Relaxed structures from a DFT study of Cl on Se's site beside a vacancy of Se in the same plane in free-standing monolayer 2H-MoSe2

They can include metastable forms and reference structures, such as a clean host or a free molecule. Learned potentials proposed many of the starting structures, and made any amorphous part.

A slab (ClMo36Se70, charge -1), relaxed in r2SCAN+rVV10:
107
Lattice="19.822 0 0 -9.911 17.1663 0 0 0 19" pbc="T T F"
Se -1.647 4.787 7.724
Se 1.74 4.767 7.789
Se 0.017 7.62 7.834
Se 3.313 1.913 7.892
Se 6.612 1.906 7.93
Se 9.901 1.904 7.932
Se 13.19 1.897 7.905
Se 16.521 1.924 7.866
Se -0.066 1.983 7.919
Se 4.984 4.773 7.92
Se 8.268 4.773 7.945
Se 11.559 4.773 7.933
Se 14.842 4.773 7.859
Se -3.32 7.586 7.879
Se 3.329 7.637 7.903
Se 6.623 7.637 7.947
Se 13.21 7.63 7.934
Se -4.961 10.483 7.936
Se -1.658 10.475 7.908
Se 1.659 10.495 7.913
Se 4.967 10.504 7.949
Se -3.312 13.345 7.94
Se -0.003 13.347 7.933
Se 3.311 13.358 7.946
Se -8.291 16.236 7.94
Se -4.964 16.211 7.94
Se -1.658 16.207 7.937
Se 1.647 16.207 7.934
Se 4.968 16.226 7.943
Se 8.267 16.239 7.948
Se 9.915 7.635 7.956
Se 8.267 10.502 7.966
Se 11.562 10.496 7.963
Se -6.62 13.357 7.959
Se 6.617 13.369 7.961
Se 9.908 13.367 7.97
Mo 0.045 5.608 9.359
Mo 1.674 2.934 9.491
Mo 14.862 2.863 9.532
Mo 18.001 3.051 9.503
Mo 16.557 5.579 9.461
Mo 3.3 5.718 9.546
Mo -1.652 8.528 9.519
Mo 1.651 8.563 9.534
Mo 3.282 0.021 9.58
Mo 6.602 0.003 9.591
Mo 13.211 0.008 9.584
Mo -0.014 0.052 9.575
Mo 16.535 0.052 9.583
Mo 4.952 2.86 9.575
Mo 8.256 2.859 9.594
Mo 11.558 2.859 9.581
Mo 6.612 5.723 9.598
Mo 9.92 5.72 9.604
Mo 13.232 5.715 9.574
Mo 4.96 8.584 9.59
Mo 8.264 8.587 9.615
Mo 11.571 8.58 9.61
Mo 14.876 8.556 9.57
Mo -6.6 11.442 9.611
Mo -3.3 11.425 9.584
Mo -0.003 11.423 9.572
Mo 3.297 11.442 9.594
Mo 6.611 11.458 9.616
Mo 9.915 11.455 9.624
Mo -8.265 14.334 9.618
Mo -4.959 14.307 9.601
Mo -1.656 14.298 9.591
Mo 1.649 14.302 9.594
Mo 4.959 14.322 9.607
Mo 8.259 14.336 9.621
Mo -0.004 17.163 9.59
Cl -0.098 2.064 11.084
Se -0.031 7.457 11.107
Se 3.257 1.95 11.206
Se 6.594 1.912 11.244
Se 9.912 1.906 11.245
Se 13.227 1.923 11.22
Se 16.52 2.032 11.241
Se 14.955 4.735 11.21
Se 1.566 4.772 11.186
Se 4.929 4.769 11.231
Se 11.592 4.762 11.244
Se -3.247 7.478 11.154
Se 3.278 7.617 11.213
Se 13.246 7.609 11.245
Se -1.646 10.416 11.208
Se 1.631 10.445 11.227
Se -4.93 10.454 11.247
Se -3.301 13.333 11.248
Se -0.006 13.326 11.239
Se -4.973 16.23 11.243
Se -1.657 16.208 11.246
Se 1.652 16.214 11.245
Se -8.281 16.273 11.25
Se 4.969 16.255 11.244
Se 8.261 4.765 11.255
Se 6.599 7.627 11.259
Se 9.921 7.624 11.267
Se 4.944 10.488 11.255
Se 8.259 10.496 11.275
Se 11.576 10.488 11.271
Se -6.605 13.359 11.264
Se 3.297 13.352 11.253
Se 6.604 13.373 11.271
Se 9.912 13.374 11.276
Se 8.263 16.276 11.252

A slab (ClMo36Se70, charge -1), relaxed in HSE06:
107
Lattice="19.6876 0 0 -9.8438 17.05 0 0 0 19" pbc="T T F"
Se -1.636 4.753 7.731
Se 1.73 4.734 7.801
Se 0.017 7.572 7.841
Se 3.293 1.9 7.898
Se 6.568 1.894 7.937
Se 9.831 1.892 7.938
Se 13.094 1.883 7.907
Se 16.401 1.904 7.86
Se -0.067 1.974 7.922
Se 4.951 4.743 7.929
Se 11.481 4.744 7.939
Se 14.742 4.744 7.865
Se -3.3 7.535 7.885
Se 3.307 7.588 7.912
Se 13.119 7.581 7.942
Se -4.93 10.414 7.943
Se -1.648 10.406 7.914
Se 1.648 10.426 7.919
Se -3.291 13.256 7.946
Se -0.005 13.257 7.94
Se -8.237 16.127 7.947
Se -4.932 16.103 7.948
Se -1.649 16.098 7.943
Se 1.633 16.096 7.939
Se 4.932 16.114 7.948
Se 8.212 4.743 7.952
Se 6.579 7.587 7.955
Se 9.847 7.586 7.964
Se 4.934 10.434 7.956
Se 8.21 10.432 7.974
Se 11.482 10.427 7.971
Se -6.576 13.268 7.966
Se 3.288 13.267 7.952
Se 6.571 13.278 7.968
Se 9.84 13.277 7.977
Se 8.211 16.128 7.953
Mo 0.045 5.575 9.359
Mo 14.757 2.838 9.524
Mo 1.669 2.912 9.495
Mo 17.858 3.02 9.491
Mo 16.448 5.545 9.46
Mo 3.278 5.683 9.547
Mo -1.643 8.471 9.518
Mo 1.64 8.508 9.534
Mo 3.258 0.023 9.58
Mo 6.557 0.004 9.591
Mo 13.118 0.008 9.58
Mo -0.019 0.053 9.574
Mo 16.422 0.052 9.58
Mo 4.92 2.842 9.575
Mo 8.2 2.841 9.594
Mo 11.478 2.841 9.578
Mo 6.568 5.687 9.598
Mo 9.853 5.684 9.604
Mo 13.144 5.678 9.574
Mo 4.927 8.528 9.591
Mo 8.208 8.531 9.616
Mo 11.492 8.524 9.611
Mo 14.773 8.5 9.57
Mo -3.279 11.349 9.583
Mo -0.004 11.347 9.571
Mo -6.558 11.366 9.611
Mo 3.275 11.366 9.594
Mo 6.566 11.382 9.616
Mo 9.847 11.379 9.625
Mo -8.21 14.238 9.617
Mo -4.927 14.21 9.601
Mo -1.647 14.202 9.591
Mo 1.636 14.206 9.592
Mo 4.924 14.224 9.606
Mo 8.202 14.24 9.62
Mo -0.006 17.047 9.589
Cl -0.1 2.062 11.051
Se -3.225 7.43 11.147
Se -0.03 7.411 11.1
Se 3.24 1.937 11.202
Se 6.55 1.9 11.237
Se 9.845 1.894 11.236
Se 13.135 1.911 11.208
Se 16.397 2.017 11.234
Se 1.556 4.745 11.178
Se 4.897 4.739 11.223
Se 8.205 4.734 11.248
Se 11.515 4.73 11.235
Se 14.856 4.698 11.197
Se 3.255 7.568 11.207
Se 13.157 7.559 11.239
Se -1.636 10.347 11.2
Se -4.898 10.385 11.24
Se 1.619 10.376 11.219
Se 4.91 10.419 11.248
Se -3.28 13.243 11.24
Se -0.007 13.237 11.231
Se 3.274 13.262 11.245
Se -4.94 16.121 11.235
Se -1.647 16.099 11.238
Se 1.64 16.105 11.236
Se 4.933 16.146 11.233
Se -8.227 16.164 11.242
Se 8.204 16.168 11.244
Se 6.554 7.578 11.253
Se 9.853 7.574 11.261
Se 8.203 10.427 11.268
Se 11.496 10.419 11.265
Se -6.562 13.271 11.256
Se 6.558 13.284 11.264
Se 9.843 13.286 11.269

A slab (ClMo36Se70, charge -1), relaxed in HSE06:
107
Lattice="19.6876 0 0 -9.8438 17.05 0 0 0 19" pbc="T T F"
Se 0.022 1.866 7.818
Se 16.392 1.881 7.826
Se -1.659 4.724 7.757
Se 1.654 4.723 7.838
Se 14.753 4.734 7.843
Se -3.294 7.61 7.828
Se 0.006 7.596 7.832
Se 3.297 1.896 7.886
Se 6.569 1.898 7.924
Se 9.841 1.897 7.925
Se 13.116 1.893 7.899
Se 4.92 4.739 7.921
Se 8.201 4.74 7.937
Se 11.48 4.739 7.917
Se 3.28 7.574 7.917
Se 6.561 7.576 7.941
Se 9.841 7.578 7.94
Se 13.122 7.582 7.913
Se -4.928 10.43 7.914
Se -1.641 10.441 7.898
Se 1.644 10.426 7.914
Se 4.921 10.417 7.94
Se 8.202 10.416 7.948
Se 11.482 10.419 7.938
Se -6.567 13.261 7.934
Se -3.284 13.272 7.921
Se 0.002 13.272 7.922
Se 3.284 13.262 7.935
Se 6.565 13.257 7.94
Se 9.845 13.255 7.94
Se -8.212 16.09 7.911
Se -4.921 16.103 7.922
Se -1.64 16.108 7.926
Se 1.639 16.104 7.924
Se 4.923 16.098 7.914
Se 8.213 16.091 7.909
Mo -1.636 2.854 9.387
Mo -3.238 5.705 9.418
Mo -0.055 5.668 9.408
Mo 0.003 0.015 9.534
Mo 16.424 0.018 9.533
Mo 1.636 2.833 9.495
Mo 14.787 2.844 9.511
Mo 3.25 5.671 9.548
Mo 13.145 5.68 9.542
Mo -4.906 8.52 9.542
Mo -1.644 8.513 9.507
Mo 1.62 8.514 9.541
Mo 3.268 0.009 9.554
Mo 6.56 0.005 9.574
Mo 9.845 0.004 9.575
Mo 13.13 0.008 9.561
Mo 4.916 2.839 9.565
Mo 8.203 2.842 9.58
Mo 11.49 2.844 9.563
Mo 6.552 5.679 9.585
Mo 9.85 5.68 9.583
Mo 4.911 8.518 9.582
Mo 8.201 8.52 9.594
Mo 11.491 8.522 9.58
Mo -6.56 11.365 9.581
Mo -3.282 11.371 9.56
Mo -0.002 11.37 9.56
Mo 3.274 11.364 9.581
Mo 6.56 11.365 9.593
Mo 9.846 11.365 9.594
Mo -8.205 14.214 9.584
Mo -4.924 14.213 9.576
Mo -1.642 14.213 9.573
Mo 1.64 14.214 9.577
Mo 4.925 14.217 9.58
Mo 8.208 14.213 9.583
Cl -0.037 1.972 11.051
Se 16.479 1.992 11.14
Se 1.504 4.725 11.14
Se 14.883 4.746 11.137
Se -0.061 7.484 11.146
Se 3.249 1.913 11.188
Se 6.555 1.899 11.223
Se 9.856 1.9 11.223
Se 13.161 1.916 11.19
Se 4.881 4.733 11.216
Se 8.203 4.734 11.231
Se 11.522 4.736 11.213
Se -3.227 7.507 11.159
Se 3.24 7.558 11.204
Se 6.548 7.57 11.237
Se 9.855 7.571 11.235
Se 13.159 7.561 11.203
Se -4.904 10.397 11.211
Se -1.641 10.388 11.186
Se 1.618 10.393 11.211
Se 4.908 10.412 11.234
Se 8.202 10.416 11.243
Se 11.496 10.412 11.235
Se -6.558 13.262 11.229
Se -3.28 13.257 11.22
Se -0.002 13.256 11.22
Se 3.28 13.265 11.227
Se 6.562 13.271 11.234
Se 9.845 13.267 11.238
Se -8.217 16.132 11.21
Se -4.936 16.116 11.216
Se -1.642 16.107 11.223
Se 1.652 16.114 11.22
Se 4.945 16.139 11.207
Se 8.205 16.138 11.199

A slab (ClMo36Se70, charge -2, net moment 1 μB), relaxed in r2SCAN+rVV10:
107
Lattice="19.822 0 0 -9.911 17.1663 0 0 0 19" pbc="T T F"
Se 1.699 4.829 7.746
Se 0.026 1.886 7.844
Se -1.651 4.755 7.753
Se 14.855 4.765 7.845
Se -3.314 7.642 7.832
Se 0.001 7.647 7.827
Se 3.288 1.902 7.891
Se 6.607 1.907 7.908
Se 9.906 1.91 7.921
Se 13.211 1.906 7.899
Se 16.544 1.919 7.859
Se 4.954 4.775 7.906
Se 8.256 4.772 7.933
Se 11.56 4.77 7.916
Se 3.31 7.646 7.904
Se 6.606 7.633 7.933
Se 9.909 7.628 7.939
Se 13.212 7.63 7.912
Se -4.958 10.494 7.914
Se -1.653 10.511 7.889
Se 1.654 10.506 7.904
Se 4.956 10.499 7.936
Se 8.257 10.489 7.947
Se 11.561 10.489 7.939
Se -6.609 13.347 7.936
Se 9.907 13.343 7.941
Se -3.304 13.359 7.918
Se 0.002 13.365 7.918
Se 3.307 13.36 7.932
Se 6.608 13.354 7.94
Se -8.265 16.189 7.907
Se -4.955 16.207 7.911
Se -1.652 16.218 7.923
Se 1.653 16.218 7.922
Se 4.964 16.221 7.92
Se 8.262 16.202 7.904
Mo -1.623 2.924 9.445
Mo 1.609 3.034 9.438
Mo -3.26 5.706 9.425
Mo 0.008 5.662 9.391
Mo 4.949 2.864 9.547
Mo 14.882 2.874 9.524
Mo 3.262 5.723 9.538
Mo -4.937 8.569 9.546
Mo -1.661 8.572 9.503
Mo 1.634 8.58 9.533
Mo 9.906 17.137 9.537
Mo 6.6 0.005 9.572
Mo 9.912 0.005 9.578
Mo 13.219 0.011 9.57
Mo 16.545 0.027 9.551
Mo 8.252 2.858 9.578
Mo 11.567 2.861 9.568
Mo 6.593 5.724 9.582
Mo 9.917 5.717 9.587
Mo 13.237 5.716 9.55
Mo 4.949 8.585 9.582
Mo 8.255 8.578 9.598
Mo 11.57 8.577 9.586
Mo -6.6 11.437 9.586
Mo -3.298 11.446 9.564
Mo -0.002 11.448 9.56
Mo 3.294 11.447 9.583
Mo 6.603 11.447 9.599
Mo 9.911 11.44 9.6
Mo -4.948 14.311 9.58
Mo -1.653 14.309 9.576
Mo 1.651 14.315 9.581
Mo 4.957 14.319 9.588
Mo 8.256 14.316 9.592
Mo 11.558 14.302 9.591
Mo -6.623 17.134 9.557
Cl -0.055 1.956 11.137
Se 3.212 1.962 11.127
Se -0.055 7.512 11.121
Se 6.581 1.914 11.225
Se 9.914 1.913 11.231
Se 13.247 1.93 11.207
Se 16.596 2.022 11.161
Se 1.523 4.799 11.211
Se 4.905 4.762 11.209
Se 8.25 4.764 11.235
Se 11.597 4.765 11.225
Se 14.983 4.775 11.165
Se -3.243 7.537 11.16
Se 3.262 7.618 11.205
Se 6.589 7.622 11.246
Se 9.92 7.62 11.246
Se 13.251 7.611 11.215
Se -4.93 10.462 11.222
Se -1.648 10.453 11.194
Se 1.627 10.464 11.218
Se 4.939 10.488 11.244
Se 11.575 10.482 11.247
Se -6.598 13.349 11.238
Se -3.299 13.345 11.232
Se -0.003 13.347 11.229
Se 3.299 13.359 11.239
Se 6.603 13.365 11.248
Se -8.272 16.228 11.224
Se -4.967 16.226 11.231
Se -1.657 16.219 11.23
Se 1.659 16.226 11.233
Se 8.259 16.247 11.228
Se 4.979 16.255 11.223
Se 8.255 10.487 11.254
Se 9.908 13.356 11.251

A slab (ClMo36Se70, charge -2, net moment 3 μB), relaxed in r2SCAN+rVV10:
107
Lattice="19.822 0 0 -9.911 17.1663 0 0 0 19" pbc="T T F"
Se -1.661 4.747 7.744
Se 16.522 1.904 7.843
Se 1.69 4.78 7.804
Se 14.85 4.762 7.841
Se -3.314 7.645 7.828
Se 0.002 7.63 7.835
Se 0.037 1.883 7.851
Se 3.334 1.91 7.885
Se 6.617 1.909 7.926
Se 9.908 1.907 7.927
Se 13.204 1.901 7.9
Se 4.963 4.779 7.919
Se 8.259 4.772 7.939
Se 11.559 4.769 7.918
Se 3.308 7.632 7.911
Se 6.608 7.632 7.941
Se 9.909 7.63 7.941
Se 13.21 7.63 7.909
Se -4.961 10.496 7.911
Se -1.654 10.504 7.889
Se 1.651 10.493 7.91
Se 4.951 10.491 7.939
Se 8.255 10.49 7.947
Se 11.558 10.493 7.937
Se 6.597 13.345 7.941
Se -6.612 13.354 7.928
Se -3.305 13.358 7.919
Se 0 13.357 7.922
Se 3.3 13.35 7.935
Se 9.903 13.353 7.938
Se -8.257 16.216 7.91
Se -4.946 16.211 7.915
Se -1.65 16.214 7.926
Se 1.646 16.21 7.924
Se 4.948 16.21 7.919
Se 8.229 16.183 7.877
Mo -1.646 2.907 9.422
Mo -3.264 5.708 9.417
Mo -0.022 5.654 9.402
Mo 16.53 0.018 9.546
Mo 1.687 2.934 9.487
Mo 14.881 2.869 9.52
Mo 13.237 5.716 9.549
Mo -4.939 8.569 9.543
Mo -1.66 8.566 9.505
Mo 1.632 8.567 9.54
Mo 9.836 17.126 9.517
Mo 3.322 0.02 9.558
Mo 9.912 -0.001 9.584
Mo 13.21 0.004 9.57
Mo 4.957 2.869 9.569
Mo 8.262 2.861 9.588
Mo 11.569 2.86 9.571
Mo 3.271 5.718 9.55
Mo 6.601 5.724 9.592
Mo 9.919 5.719 9.591
Mo 4.946 8.581 9.587
Mo 8.258 8.582 9.601
Mo 11.572 8.58 9.585
Mo -6.603 11.442 9.582
Mo -3.301 11.441 9.562
Mo -0.007 11.439 9.563
Mo 3.29 11.439 9.587
Mo 6.599 11.441 9.6
Mo 9.908 11.447 9.597
Mo -8.263 14.315 9.58
Mo -4.953 14.31 9.578
Mo -1.653 14.305 9.579
Mo 1.647 14.307 9.585
Mo 4.948 14.311 9.589
Mo 8.243 14.32 9.588
Mo -3.303 17.162 9.58
Cl -0.023 2.009 11.095
Se -0.063 7.504 11.131
Se 3.276 1.938 11.19
Se 6.6 1.91 11.234
Se 9.922 1.91 11.237
Se 13.248 1.926 11.206
Se 16.592 2.014 11.158
Se 1.532 4.772 11.181
Se 4.919 4.772 11.227
Se 8.259 4.767 11.245
Se 11.602 4.766 11.227
Se 14.985 4.773 11.159
Se -3.247 7.534 11.157
Se 3.263 7.614 11.214
Se 6.595 7.627 11.25
Se 9.924 7.625 11.248
Se 13.251 7.612 11.214
Se -1.654 10.447 11.196
Se -4.936 10.463 11.219
Se 1.622 10.455 11.221
Se 4.936 10.484 11.248
Se 11.573 10.488 11.243
Se -3.304 13.341 11.229
Se -0.006 13.338 11.232
Se -6.608 13.357 11.234
Se 3.294 13.351 11.243
Se 6.598 13.36 11.248
Se 9.908 13.37 11.241
Se -4.964 16.221 11.231
Se -1.652 16.21 11.238
Se 1.657 16.218 11.238
Se 4.969 16.248 11.223
Se 8.229 16.242 11.241
Se -8.289 16.255 11.192
Se 8.258 10.493 11.256

A slab (ClMo36Se70, charge -2, net moment 1 μB), relaxed in r2SCAN+rVV10:
107
Lattice="19.822 0 0 -9.911 17.1663 0 0 0 19" pbc="T T F"
Se -1.651 4.767 7.742
Se 16.519 1.911 7.849
Se 1.724 4.798 7.773
Se 14.838 4.764 7.84
Se -3.314 7.616 7.846
Se 0.011 7.627 7.832
Se 0.003 1.94 7.893
Se 3.335 1.908 7.877
Se 6.616 1.906 7.923
Se 9.904 1.905 7.926
Se 13.196 1.898 7.904
Se 4.974 4.78 7.916
Se 8.261 4.773 7.937
Se 11.554 4.77 7.921
Se 3.321 7.643 7.903
Se 6.615 7.638 7.938
Se 9.91 7.634 7.942
Se 13.208 7.629 7.915
Se -4.962 10.489 7.917
Se -1.655 10.489 7.893
Se 1.654 10.498 7.906
Se 4.957 10.502 7.939
Se 11.557 10.497 7.943
Se -6.619 13.36 7.937
Se -3.308 13.35 7.924
Se -0.002 13.352 7.923
Se 3.301 13.355 7.936
Se 6.6 13.358 7.946
Se 9.9 13.365 7.948
Se -8.273 16.236 7.922
Se -4.951 16.21 7.92
Se -1.652 16.209 7.926
Se 1.643 16.208 7.925
Se 4.949 16.217 7.928
Se 8.231 16.208 7.902
Se 8.258 10.5 7.951
Mo 0.035 5.625 9.375
Mo 16.537 5.64 9.434
Mo 14.874 2.868 9.525
Mo 1.72 2.982 9.479
Mo 18.076 2.972 9.462
Mo 3.281 5.726 9.543
Mo -1.654 8.548 9.507
Mo -4.944 8.56 9.548
Mo 1.642 8.573 9.531
Mo 9.839 17.155 9.539
Mo 3.316 0.023 9.563
Mo 13.204 0.002 9.575
Mo 16.518 0.035 9.564
Mo 4.957 2.865 9.565
Mo 8.26 2.862 9.586
Mo 11.561 2.861 9.573
Mo 6.607 5.728 9.589
Mo 9.916 5.721 9.592
Mo 13.231 5.712 9.556
Mo 4.955 8.59 9.584
Mo 8.26 8.588 9.601
Mo 11.57 8.581 9.589
Mo -6.604 11.443 9.588
Mo -3.3 11.432 9.566
Mo -0.006 11.432 9.563
Mo 3.291 11.443 9.586
Mo 6.601 11.452 9.603
Mo 9.909 11.455 9.603
Mo -8.269 14.328 9.59
Mo -4.953 14.309 9.583
Mo -1.655 14.3 9.58
Mo 1.645 14.306 9.586
Mo 4.947 14.316 9.595
Mo 8.24 14.332 9.599
Mo -3.303 17.161 9.58
Mo -0.003 17.163 9.583
Cl -0.051 2.043 11.082
Se -3.25 7.506 11.145
Se -0.042 7.481 11.108
Se 3.275 1.943 11.194
Se 6.597 1.91 11.232
Se 9.916 1.908 11.236
Se 13.235 1.924 11.209
Se 16.55 2.018 11.202
Se 1.558 4.785 11.199
Se 4.924 4.774 11.221
Se 8.257 4.767 11.244
Se 11.592 4.766 11.23
Se 14.96 4.753 11.184
Se 3.272 7.623 11.207
Se 6.597 7.631 11.249
Se 13.247 7.612 11.221
Se -1.651 10.432 11.197
Se -4.936 10.458 11.223
Se 1.625 10.453 11.22
Se 4.939 10.49 11.247
Se 11.573 10.491 11.248
Se -3.304 13.335 11.232
Se -0.008 13.332 11.231
Se -6.61 13.361 11.239
Se 3.292 13.351 11.245
Se 9.906 13.377 11.249
Se -4.964 16.222 11.232
Se -1.655 16.207 11.238
Se 1.65 16.215 11.239
Se 4.96 16.249 11.232
Se -8.289 16.269 11.206
Se 8.23 16.256 11.249
Se 9.921 7.628 11.25
Se 8.258 10.498 11.258
Se 6.596 13.367 11.255

A slab (ClMo36Se70, charge -1, net moment 2 μB), relaxed in HSE06:
107
Lattice="19.6876 0 0 -9.8438 17.05 0 0 0 19" pbc="T T F"
Se 0.017 1.882 7.834
Se 16.395 1.894 7.841
Se -1.653 4.726 7.751
Se 1.678 4.724 7.832
Se 14.74 4.733 7.845
Se -3.291 7.599 7.841
Se 0.005 7.591 7.84
Se 3.3 1.898 7.896
Se 6.571 1.897 7.93
Se 9.838 1.895 7.931
Se 13.109 1.89 7.904
Se 4.932 4.739 7.925
Se 8.204 4.74 7.943
Se 11.476 4.739 7.923
Se 3.288 7.576 7.918
Se 6.566 7.579 7.945
Se 9.842 7.579 7.945
Se 13.12 7.582 7.918
Se -4.926 10.427 7.922
Se -1.641 10.437 7.902
Se 1.645 10.425 7.92
Se 4.925 10.421 7.945
Se 11.483 10.422 7.945
Se -6.565 13.262 7.942
Se -3.283 13.27 7.93
Se 0.002 13.27 7.93
Se 3.286 13.264 7.942
Se 6.567 13.263 7.947
Se 9.845 13.26 7.948
Se -8.212 16.096 7.92
Se -4.92 16.103 7.93
Se -1.64 16.106 7.934
Se 1.639 16.103 7.932
Se 4.926 16.105 7.925
Se 8.214 16.1 7.919
Se 8.205 10.42 7.954
Mo -1.64 2.884 9.411
Mo -0.021 5.635 9.401
Mo -3.252 5.667 9.418
Mo 0.003 0.021 9.542
Mo 16.428 0.028 9.545
Mo 1.643 2.853 9.501
Mo 14.77 2.852 9.519
Mo 13.14 5.68 9.548
Mo -4.907 8.514 9.546
Mo -1.644 8.512 9.512
Mo 1.627 8.509 9.542
Mo 3.268 0.012 9.562
Mo 6.561 0.006 9.581
Mo 9.844 0.003 9.583
Mo 13.129 0.01 9.57
Mo 4.922 2.841 9.571
Mo 8.203 2.842 9.587
Mo 11.486 2.843 9.57
Mo 3.262 5.671 9.551
Mo 6.558 5.682 9.59
Mo 9.849 5.682 9.589
Mo 4.917 8.52 9.586
Mo 8.204 8.524 9.599
Mo 11.491 8.523 9.586
Mo -6.558 11.365 9.588
Mo -3.279 11.368 9.567
Mo -0.002 11.366 9.566
Mo 3.276 11.364 9.587
Mo 6.563 11.37 9.599
Mo 9.847 11.369 9.6
Mo -8.203 14.218 9.592
Mo -4.923 14.213 9.584
Mo -1.642 14.211 9.581
Mo 1.641 14.213 9.585
Mo 4.927 14.22 9.588
Mo 8.209 14.221 9.592
Cl -0.04 1.985 11.049
Se 16.469 2.005 11.15
Se -0.055 7.463 11.134
Se 3.251 1.918 11.193
Se 6.556 1.899 11.231
Se 9.853 1.899 11.23
Se 13.153 1.916 11.201
Se 1.525 4.73 11.154
Se 4.89 4.735 11.222
Se 8.205 4.735 11.238
Se 11.519 4.737 11.22
Se 14.87 4.744 11.154
Se -3.228 7.485 11.152
Se 3.247 7.56 11.207
Se 6.552 7.573 11.242
Se 9.856 7.573 11.241
Se 13.158 7.562 11.209
Se -4.901 10.392 11.217
Se -1.64 10.382 11.194
Se 1.62 10.387 11.215
Se 4.911 10.414 11.239
Se 8.204 10.42 11.249
Se 11.497 10.413 11.242
Se -6.557 13.262 11.236
Se -3.28 13.254 11.227
Se -0.002 13.252 11.226
Se 3.281 13.265 11.234
Se 6.563 13.275 11.241
Se 9.846 13.271 11.245
Se -8.217 16.136 11.218
Se -4.936 16.117 11.223
Se -1.642 16.105 11.231
Se 1.65 16.113 11.229
Se 4.947 16.143 11.215
Se 8.207 16.146 11.21

A slab (ClMo36Se70, charge -2, net moment 1 μB), relaxed in HSE06:
107
Lattice="19.6876 0 0 -9.8438 17.05 0 0 0 19" pbc="T T F"
Se 16.419 1.892 7.85
Se -1.639 4.718 7.756
Se 14.749 4.727 7.844
Se 1.682 4.784 7.781
Se -3.289 7.594 7.834
Se 0.004 7.599 7.836
Se 0.05 1.856 7.852
Se 3.294 1.887 7.9
Se 6.567 1.896 7.922
Se 9.84 1.895 7.927
Se 13.116 1.889 7.902
Se 4.924 4.746 7.919
Se 8.201 4.74 7.939
Se 11.479 4.736 7.919
Se 3.288 7.594 7.913
Se 6.563 7.582 7.94
Se 9.841 7.577 7.942
Se 13.122 7.577 7.913
Se -4.925 10.423 7.915
Se -1.642 10.44 7.894
Se 1.642 10.433 7.912
Se 4.919 10.424 7.94
Se 8.199 10.417 7.95
Se 11.481 10.419 7.941
Se -6.564 13.257 7.935
Se -3.282 13.268 7.923
Se 0 13.272 7.924
Se 3.279 13.265 7.936
Se 6.553 13.254 7.943
Se 9.836 13.254 7.944
Se -8.199 16.086 7.917
Se -4.911 16.095 7.916
Se -1.64 16.106 7.929
Se 1.637 16.103 7.926
Se 4.919 16.103 7.923
Se 8.179 16.069 7.887
Mo -1.62 2.884 9.421
Mo -0.012 5.644 9.401
Mo -3.243 5.667 9.415
Mo 16.423 0.015 9.545
Mo 14.778 2.846 9.518
Mo 1.649 2.983 9.473
Mo 3.248 5.693 9.544
Mo 13.145 5.676 9.544
Mo -4.905 8.511 9.54
Mo -1.646 8.519 9.504
Mo 1.625 8.523 9.536
Mo 9.782 16.989 9.528
Mo 6.562 0 9.574
Mo 9.844 0.002 9.577
Mo 13.123 0.008 9.566
Mo 4.925 2.849 9.557
Mo 8.202 2.84 9.579
Mo 11.489 2.841 9.565
Mo 6.553 5.687 9.583
Mo 9.85 5.679 9.584
Mo 4.916 8.528 9.582
Mo 8.201 8.521 9.595
Mo 11.491 8.519 9.581
Mo -6.556 11.36 9.581
Mo -3.278 11.367 9.56
Mo -0.004 11.37 9.559
Mo 3.27 11.368 9.582
Mo 6.555 11.365 9.596
Mo 9.841 11.363 9.595
Mo -4.916 14.21 9.577
Mo -1.641 14.21 9.575
Mo 1.637 14.214 9.58
Mo 4.917 14.215 9.585
Mo 8.187 14.213 9.588
Mo 11.481 14.202 9.582
Mo -6.55 17.033 9.557
Cl -0.017 1.961 11.069
Se 16.483 1.999 11.146
Se 14.879 4.74 11.149
Se -3.224 7.485 11.146
Se -0.057 7.476 11.125
Se 3.235 1.932 11.156
Se 6.549 1.9 11.22
Se 9.852 1.899 11.223
Se 13.157 1.914 11.196
Se 4.88 4.739 11.208
Se 8.2 4.734 11.229
Se 11.52 4.734 11.214
Se 1.52 4.775 11.193
Se 3.245 7.573 11.202
Se 6.549 7.574 11.237
Se 9.855 7.57 11.235
Se 13.161 7.559 11.202
Se -4.9 10.389 11.21
Se -1.641 10.384 11.187
Se 1.615 10.394 11.211
Se 4.904 10.416 11.237
Se 8.2 10.417 11.244
Se 11.496 10.411 11.233
Se -6.558 13.258 11.227
Se -3.278 13.251 11.221
Se -0.005 13.254 11.221
Se 3.273 13.265 11.231
Se 6.551 13.266 11.239
Se 9.839 13.267 11.235
Se -8.221 16.12 11.198
Se -4.925 16.108 11.225
Se -1.642 16.105 11.224
Se 1.646 16.112 11.225
Se 4.937 16.139 11.211
Se 8.173 16.12 11.235
